Simulation summary

formula; symmetry; theory; result
AlGa2O6Sc; Cm; PBE; "average bond length from Al to its 6 closest atoms 1.983 angstrom; average bond length from Sc to its 6 closest atoms 2.109 angstrom"
jadeite (AlNaO6Si2); -; PBE; average bond length from Al to its 6 closest atoms 1.951 angstrom